Calculated properties

tetragonal molybdenum disilicide (MoSi2) [I4/mmm, #139], calcium diffusion by exchange with a vacancy, on Si's site, paired with a vacancy of Si
functional: optB86b-vdW on r2SCAN geometries
remark: the same calculation in r2SCAN missed its lab check; may not be converged with the cell's size
activation energy of diffusion at a fixed vacancy concentration: 0.31 eV

cubic hafnium carbide (HfC) [Fm-3m, #225], rhodium diffusion by exchange with a vacancy, on Hf's site, paired with a vacancy of Hf
functional: r2SCAN
remark: this method missed its lab check; a lower path may be missing
activation energy of diffusion at a fixed vacancy concentration: 3.42 eV

RuSi [Pm-3m], Co migration by the vacancy mechanism, on Si's site, paired with a vacancy of Si
functional: PBEsol on r2SCAN geometries
remark: the same calculation in r2SCAN missed its lab check; a structure wasn't relaxed in its final electronic state; may not be converged with the cell's size
activation energy of diffusion at a fixed vacancy concentration: 3.26 eV

cubic AlOs [Pm-3m, #221], platinum diffusion by exchange with a vacancy, on Os's site, paired with a vacancy of Os
functional: RPBE on r2SCAN geometries
remark: the same calculation in r2SCAN missed its lab check; an upper bound
activation energy of diffusion at a fixed vacancy concentration: 2.73 eV

orthorhombic titanium disilicide (TiSi2) [Cmcm, #63], manganese diffusion by exchange with a vacancy, on Ti's site, paired with a vacancy of Ti, axes a < c < b
functional: PBEsol on r2SCAN geometries
remark: the same calculation in r2SCAN missed its lab check; an upper bound
activation energy of diffusion at a fixed vacancy concentration: 4.52 eV

cubic trinickel silicide (Ni3Si) [Pm-3m, #221], iron diffusion by exchange with a vacancy, on Ni's site, paired with a vacancy of Ni
functional: PBEsol on r2SCAN geometries
remark: the same calculation in r2SCAN missed its lab check; an upper bound
activation energy of diffusion at a fixed vacancy concentration: 1.09 eV

IrAl [Pm-3m], Li migration by the vacancy mechanism, on Ir's site, paired with a vacancy of Ir
functional: PBEsol on r2SCAN geometries
remark: the same calculation in r2SCAN missed its lab check; may not be converged with the cell's size; an upper bound
activation energy of diffusion at a fixed vacancy concentration: 4.73 eV